{"formula": "triclinic MgV₂O₄", "sg": "P1, #1", "xc": "r2SCAN+U", "K/G": 2.52, "vl [km/s]": 8.04, "transverse sound velocity [km/s]": 4.10, "average speed of sound [km/s]": 4.59, "ΘD [K]": 620, "minimal lattice thermal conductivity (k_min) [W/m·K]": 1.9}
{"formula": "cubic TiMnCoSi", "sg": "F4̄3m, #216", "xc": "HSE06", "calculated band gap [eV]": 1.5}
{"formula": "monoclinic barium metasilicate", "sg": "C2/c, #15", "xc": "r2SCAN", "electron mass 2° off the c-axis [m_0]": 0.51, "electron mass transverse to that direction [m_0]": 0.47}
{"formula": "monoclinic Ta₄Nb₂Au₃C₃", "sg": "C2/c, #15", "xc": "r2SCAN", "PDOS(EF) of tantalum 5d orbitals per eV per atom of Ta": 0.70, "PDOS(EF) of niobium 4d orbitals per eV per atom of Nb": 0.80, "PDOS(EF) of gold 5d orbitals per eV per atom of Au": 0.16, "PDOS(EF) of carbon 2p orbitals per eV per atom of C": 0.088}